MS-B86bl run on RhCoAl2 (Fm-3m, no. 225), (110) face, 8.2 Å thin film finished: DOS within ~0.2 eV of E_F = 0.573 states/eV per atom
DFT (LDA) run on Pt2BiSbSe2 (Pm, no. 6) (remark: doubtful: it includes the strain energy of another functional's geometry) finished: E_mix (ref. PtSbSe and PtBiSe, both Pmn21) = -0.200 meV per atom
GAM run on SrYO (C2/m), (110) surface, 7.8 Å film (remark: doubtful: it includes the strain energy of another functional's geometry) finished: E_surf = 0.7 J/m²
HSEsol+SOC run on Sc4Ni3In (C2/m) finished: DOS within ~0.4 eV of E_F = 0.461 states/eV per atom
DFT-HSE06 run on MnPd2Ga, (100)-cut slab, ~8 Å thick ({110} of the parent tetragonal lattice), outermost Ga replaced by In finished: electron work function = 4.2 eV
DFT-r2SCAN run on Mg4RhNi (I422), neutral O interstitial, 24-atom cell, from the pure elements finished: E_f = -3.8 eV
SCAN run on Hf2TiOs (P4/mmm, no. 123) finished: DOS within ~0.4 eV of E_F = 1.055 states/eV per atom
DFT-PBEsol run on Mg5STe3Se (Cm, no. 8) finished: mean atomic volume = 29 A^3/atom
DFT-r2SCAN run on PtZn7 (Fm-3m), Au substituting for Pt, 1 in 4 finished: cell parameter a = 7.676 Å, average bond length at the dopant site (12 nearest neighbors) = 2.742 Å, relative change in mean atomic volume = 1.067 %
optB88-vdW run on Ga2PSb (P1), Al substituting for Ga (site 4 of 6), 1 in 12 finished: calculated energy gap between occupied and unoccupied states = 0.035 eV
DFT-HSE06 run on MgHfSn2 (R-3m, no. 166), (10-10) face, 5.7 Å thin film finished: electron work function = 3.8 eV
MACE-MPA-0 (machine-learned potential) run on Lu8CNO6 (Fm-3m, no. 225) finished: modulus of rigidity (Hill average) = 74.00 GPa, isotropic Young's modulus in the Voigt–Reuss–Hill (VRH) scheme = 191.2 GPa, maximum zone-centre vibrational frequency of the computational cell = 483.2 cm^-1, E_mix (ref. Lu4NO3 and Lu4CO3, both Pm-3m) = -10.23 meV per atom, Poisson's ratio ν_H in the Hill approximation = 0.292, polycrystalline longitudinal sound velocity = 4.591 km/s
DFT-PBEsol run on MnFe3 (I4/mmm, no. 139) (remark: doubtful) finished: single-crystal elastic constant C12 = 206.9 GPa, single-crystal elastic constant C13 = 147.8 GPa, single-crystal elastic constant C33 = 343.8 GPa, single-crystal elastic constant C44 = 216.3 GPa, largest atomic spin magnetic moment = 1.785 Bohr magnetons, Poisson's ratio ν_H in the Hill approximation = 0.214
DFT-r2SCAN run on LiCoC4O4 (P-43m, no. 215), B at the C position, 6.25% B-doped finished: cell parameter a = 5.526 Å, mean separation between the doped site and its nearest neighbour (NN) = 1.229 Å, relative change in mean atomic volume = -1.872 %
DFT-PBEsol run on copper aluminate spinel, Bi at the Cu position, on 1 of 4 sublattice sites finished: DOS within ~0.4 eV of E_F = 0.419 states/eV per atom, spin polarization near the Fermi level = -62.07 %, net spin magnetic moment per cell = 2 Bohr magnetons, largest atomic spin magnetic moment = 0.546 Bohr magnetons
PET-MAD-S 1.6 (machine-learned potential) run on LuCuSi (P63/mmc, no. 194), La at the Lu position, on 1 of 8 sublattice sites finished: substitutional energy = 0.4 eV